DFT results

| Compound | Symmetry | Case | Method | Remark | Result |
|---|---|---|---|---|---|
| ordered In₀.₇₅Ga₀.₂₅Se | #8 | freestanding sheet, 2-layer-thick film | PBE+D3(BJ) | - | cleavage energy 0.31 J/m2 |
| Mg₂SnGeO₆ | #146 | - | PBE | doubtful: it includes the strain energy of another functional's geometry | formation energy -2.03 eV/atom |
| MoCr₃O₈ | #6 | O-site N (site 1 of 8), 6.25% N-doped | r2SCAN | doubtful: the cells may differ in a second way, such as a distortion that only some of them made, so their differences needn't come from the stated change | density of states within about 0.4 eV of the Fermi level 0.260 states/eV per atom; spin polarisation near the Fermi level 75.02 %; net spin moment of the cell 13.09 μB; largest spin moment on one atom 2.104 μB |
| Sn2S3Se | P3m1 | P substituting for S (site 1 of 3), 1 in 12 | PBE+D3(BJ) | - | lattice constant a 3.740 Å; lattice constant c 11.23 Å; mean distance from the doped site to its 3 nearest neighbours 2.598 Å; change in volume per atom -2.509 % |